formula  system  functional  remark  free energy of reaction (each gas at 1 bar, 25 °C) [eV]  free energy of reaction (each gas at 1 bar, 400 °C) [eV]  free energy of reaction (each gas at 1 bar, 900 °C) [eV]
a-Si2N2O  reaction Si-N + CH3OH → Si-OCH3 + H-N of one molecule with one Si-N bond, representative scissile bond of 1.72 Å, attacked Si center 4-fold coordinated by N, departing N 3-fold by Si, angled 118° and 128° from that bond  r2SCAN+rVV10  this method missed its lab check on reaction energies; a learned potential made the glass; other bonds change too; the attacked bond doesn't fully break  2.73  3.54  4.59
Si42C10O64 model of amorphous silicon oxycarbide containing 9 at.% carbon and no hydrogen  reaction Si-O + CH3OH → Si-OCH3 + H-O of one molecule with one Si-O bond, one representative site, d(Si–O) = 1.63 Å, ∠Si–O–Si = 134°, attacked Si bound to 4 O, leaving O to 2 Si  r2SCAN+rVV10  this method missed its lab check on reaction energies; the glass is a bond-switching model  1.41  2.13  3.03
amorphous SiOCN with 11% H (modelled as Si40O40N18C10H14)  reaction Si-C + HBr → Si-Br + H-C of one molecule with one Si-C bond, at one 1.88 Å bond picked as typical, with the attacked Si bonded to 2 O, 1 N and 1 C, and the leaving C to 2 H and 2 Si at angles of 106°, 106° and 129° to the bond  r2SCAN+rVV10  this method missed its lab check on reaction energies; the glass is a bond-switching model  1.56  2.16  2.93
a-GeS2  reaction S-S + HCl → S-Cl + H-S of one molecule with one S-S bond, at one typical 2.06 Å bond, attacked S bonded to 1 S and 1 Ge, leaving S bonded to 1 S and 1 Ge at 94° to the bond  r2SCAN+rVV10  this method missed its lab check on reaction energies; a learned potential made the glass  0.78  1.27  1.89
a-Zn2SiO4  reaction Zn-O + HF → Zn-F + H-O of one molecule with one Zn-O bond, one 2.03 Å bond taken as a low-product site, its attacked Zn bound to 4 O and its leaving O bound to 1 Si and 2 Zn at 91° and 139° to the bond  r2SCAN+rVV10  this method missed its lab check on reaction energies; a learned potential made the glass; other bonds change too; the search is unsure in glasses with a metal; the molecule splits at another bond first; the attacked bond doesn't fully break  -1.27  -0.68  0.08
a-La2Si2O7  reaction Si-O + HCl → Si-Cl + H-O of one molecule with one Si-O bond, one representative site, d(Si–O) = 1.66 Å, ∠Si–O–Si = 118°, attacked Si bound to 4 O, leaving O to 2 Si  r2SCAN+rVV10  this method missed its lab check on reaction energies; a learned potential made the glass; other bonds change too; the search is unsure in glasses with a metal; the molecule splits at another bond first  1.87  2.48  3.27
amorphous TiSi2O6  reaction Ti-O + NH3 → Ti-NH2 + H-O of one molecule with one Ti-O bond, at one 1.79 Å bond picked as typical, with the attacked Ti bonded to 5 O, and the leaving O to 2 Ti at an angle of 120° to the bond  r2SCAN+rVV10  this method missed its lab check on reaction energies; a learned potential made the glass; other bonds change too; the search is unsure in glasses with a metal; the attacked bond doesn't fully break  0.95  1.59  2.39
a-CaMgSi2O6  reaction Ca-O + HF → Ca-F + H-O of one molecule with one Ca-O bond, calcium–oxygen bond of 2.36 Å taken as representative, attacked calcium with 6 O neighbours, leaving oxygen bonded to 1 Si, 1 Mg and 1 Ca at 104° and 129° to the bond  r2SCAN+rVV10  this method missed its lab check on reaction energies; a learned potential made the glass; other bonds change too; the search is unsure in glasses with a metal; the attacked bond doesn't fully break  0.28  0.87  1.64